Calculated properties

DFT-HSE06 gives MgZn2In2Se6 (space group P1) (remark: doubtful: it includes the strain energy of another functional's geometry) an energy of mixing ΔE_mix (reference states: Zn3In2Se6 and Mg3In2Se6, both in space group R3) of 1.513 meV atom⁻¹.